Within RPBE, an ordered alloy with Ir on 1 of 16 Cu sites in Cu (space group Fm-3m) (neutral Cu15Ir cell of symmetry Im-3m, in tension along [110], other stresses relaxed) is found to have a true stress at 10% tensile strain of 4.25 GPa.
Within DFT-r2SCAN, a Si dangling bond (backed by three Si) with added H near the interface of HfO2/SiO2 on Si(001) (0.6 Å into the Si from interface 1, the upper (001) face of Si against SiO2) (remark: one site in one model; a lower structure may be missing; the same calculation in HSE06 missed its lab check) is found to have an E_b(H) at constant q = 0 (vs. free H atom, E_b > 0 means bound) of 3.46 eV, an energy required to remove H as a free atom with E_F at the top of the Si valence band of 3.46 eV, a binding energy referenced to a single H atom in vacuum (Fermi level midway between the Si VBM and CBM, positive for exothermic binding) of 3.46 eV and a binding energy relative to an isolated H atom with the Fermi level at the Si conduction band minimum (positive = bound) of 3.26 eV.